Simulation summary

[vdW-DF-cx] PdPtNiTe6 (P312) (remark: doubtful: it includes the strain energy of another functional's geometry): mixing energy relative to Pd2NiTe6 and Pt2NiTe6 in the P-31m structure = 1.585 meV atom⁻¹